Calculated properties

1. undercoordinated Si atom with three C neighbours near the interface of 4H-SiC/SiO₂ on the polar faces of the 4H-SiC, 0.8 Å into the 4H-SiC from interface 1, the Si face, (0001), of 4H-SiC against SiO2, total charge -1, reaction: Si-H + H in a bond of the channel → bare Si + H2: DFT-r2SCAN (remark: one path at one site in one model; the bonds that change differ from those named; an end point may not be fully relaxed; the reactants have a lower arrangement; the same calculation in HSE06 missed its lab check) energy of the initial state relative to the neutral dangling bond alone, H2 in the gas and an electron at the conduction edge of 4H-SiC 0.85 eV